| Formula | System | Functional | Remark | Result |
|---|---|---|---|---|
| clean Si(001)-2×1 | band of the bend of SiH bonded to three Si (2 modes per cell) at the reacting site after the step SbH3(g) → SbH2* + H* (at the two atoms of one dimer (bare Si and bare Si)), 2.4 nm² cell | r2SCAN+rVV10 | the product may have lower forms | harmonic vibrational frequency (intensity-weighted average) 624 cm^-1; ω<sub>harm</sub> (D in place of H) 460 cm^-1 |
| gaseous Ni(OAc)2 | - | PBE0-D3(BJ) | a ground state's spin is unsure | energy of the BS singlet above the triplet 3.2 kJ/mol |
| monoclinic P21/c HfO<sub>2</sub> with 18.8% cation-site Cr doping and 4.69% of O sites vacant for charge compensation | fully relaxed Hf<sub>26</sub>Cr<sub>6</sub>O<sub>61</sub> supercell, one special quasi-random structure | r2SCAN meta-GGA | not checked against measurements | shortest cell edge in the pseudocubic setting 5.092 Å; intermediate pseudocubic lattice constant 5.123 Å; longest pseudocubic lattice parameter 5.266 Å |
| bare Cu(111) | reaction C5H9O2* + H2 → tBuCOOH + H* at a full inhibitor layer of pivalic acid (bound by tBuCOOH → C5H9O2* + ½ H2; 3.4 per nm²), 1.48 nm² cell, gas at 10 Pa | transition-state theory on rev-vdW-DF2//r2SCAN+rVV10 | r2SCAN+rVV10 missed its lab check on layers' densities and losses | base-10 logarithm of the per-site net rate in s⁻¹ at 150 °C, assuming no competing reactions -4.1; base-10 logarithm of the per-site net rate in s⁻¹ at 250 °C, assuming no competing reactions -2.8; base-10 logarithm of the per-site net rate in s⁻¹ at 350 °C, assuming no competing reactions -2.0; base-10 logarithm of the per-site net rate in s⁻¹ at 450 °C, assuming no competing reactions -1.3 |
| conversion of aqueous [Hg(H<sub>2</sub>O)<sub>6</sub>]²⁺ to [Hg(C<sub>2</sub>H<sub>5</sub>NO<sub>2</sub>)(OH)]⁺ with uptake of one C<sub>2</sub>H<sub>4</sub>NO<sub>2</sub>⁻ and loss of 5 H<sub>2</sub>O | ligand, in any protonation state: glycinate | PBE0-D3(BJ)/SMD//B3LYP-D4 with no outer waters | the same calculation in ωB97M-V/SMD missed its lab check; the method's mean absolute error on like measurements is 8.8 log units | binding constant expressed as log10 K at 25 °C 22.8 |
| pair of neutral Ba and Ir atoms in vacuum | lowest state found, E(AB) − E(A) − E(B) | scalar-relativistic r2SCAN | not checked against measurements | two-body interaction energy at 0.4 Å separation 8978.5 eV; two-body interaction energy at 0.45 Å separation 6258.2 eV; two-body interaction energy at 0.5 Å separation 4516.1 eV; two-body interaction energy at 0.6 Å separation 2501.3 eV; two-body interaction energy at 0.7 Å separation 1436.8 eV; two-body interaction energy at 0.8 Å separation 858.8 eV |
| TiN(001)/a-Al<sub>2</sub>O<sub>3</sub>/TiN(001) MIM structure with 5.2 added oxygen atoms per nm² | O atom (bonded to 5 Ti at 2.06 to 2.27 Å; 0.1 Å from the defect's centre; in the electrode's outer plane) at an N vacancy (in the electrode's outer plane) in a stack | r2SCAN ΔSCF | atoms' shifts narrowly missed their lab check; one small model of the interface; the stack has a lower, rebuilt form; includes a wider rearrangement of the stack; atoms move off their sites; the oxide's binding energies are probably too high | O 1s binding energy relative to the Fermi level, calibrated to one measured line 530.62 eV |
| bare (0001) surface of β-Si<sub>3</sub>N<sub>4</sub> | band of the C-H stretch of CH2 bonded to C and N (the 2nd highest in wavenumber of 3 such; 3 modes per cell) at the reacting site after the step Hf(NEtMe)4 → Hf(NEtMe)3* + NEtMe*, 1.5 nm² per periodic cell | r2SCAN+rVV10 | the product may have lower forms | average length of the stretching bonds 1.096 Å; longitudinal interatomic force constant (Cartesian IFC) of the bond 28.7 eV/Å²; band composition (share of the assigned motion) 74 % |